PBE0 gives the scandium aluminum gallium nitride Sc₄AlGaN₆ (space group Cm) (remark: doubtful: it includes the strain energy of another functional's geometry) an enthalpy of mixing ΔH_mix from the Cmc21 end members Sc₂AlN₃ and Sc₂GaN₃ of 1.838 meV atom⁻¹.